According to DSH, triclinic VKOBr3Cl (P1) (biaxially strained by +0.75% in the (001) plane) has a computed band gap of 3.56 eV.
According to HSEsol, tetragonal Si3CGe2 (I-4m2) (-3.6% strain applied along the [110] axis) has a lowest optical phonon at the zone centre (negative if imaginary) of 89.21 cm⁻¹.
At the rVV10 level, rhombohedral InGeSbSe4 (R3m) (+6.75% shear, axes [11-20] and [0001]) (remark: without LO-TO splitting) shows a highest zone-center phonon frequency of 200 cm⁻¹.
According to PBEsol+DMFT, WPd2 (Immm) (+3% biaxial strain in the (001) plane) has a largest lasting moment of a d shell in the paramagnet of 0.020 μB, a largest instantaneous moment of a d shell of 0.810 μB and a mass enhancement of the quasiparticles of 1.020.
At the N12 level, inverse perovskite SnSr3O (biaxially strained by -2.4% in the (001) plane) shows a lowest optical phonon at the zone centre (negative if imaginary) of 86.27 cm⁻¹.
According to r²SCAN, tetragonal AuRb2H5 (I4mm) (biaxially strained by +1.2% in the (001) plane) has an energy relative to the unstrained cell of 0.383 meV/atom and a mean in-plane stress, positive in tension of 0.256 GPa.
According to PET-OMAD-S (machine-learned potential), monoclinic ordered In0.8Al0.2Sb0.4P0.6 (Cm) has a bulk modulus of 56 GPa.
At the rev-vdW-DF2 level, orthorhombic Al5IrTi2 (C222) shows a density of states within about 0.2 eV of the Fermi level of 0.514 states/eV per atom.